Calculated properties

With r2SCAN + spin-orbit coupling, we obtain for hole-type charge carriers in caesium thiocyanate (CsSCN) (Pnma) a 300 K Seebeck coefficient when doped to 1e+18 carriers per cubic centimeter of 778 uV/K, a 300 K Seebeck coefficient when doped to 1e+19 carriers per cubic centimeter of 579 uV/K, a 300 K Seebeck coefficient when doped to 1e+20 carriers per cubic centimeter of 381 uV/K and a 300 K Seebeck coefficient when doped to 1e+21 carriers per cubic centimeter of 181 uV/K.

Calculations on hole-type charge carriers in Br₃InK (P3̄) with HSE06 + spin-orbit coupling yield a 300 K Seebeck coefficient when doped to 1e+18 carriers per cubic centimeter of 614 uV/K, a 300 K Seebeck coefficient when doped to 1e+19 carriers per cubic centimeter of 416 uV/K, a 300 K Seebeck coefficient when doped to 1e+20 carriers per cubic centimeter of 222 uV/K and a 300 K Seebeck coefficient when doped to 1e+21 carriers per cubic centimeter of 59 uV/K.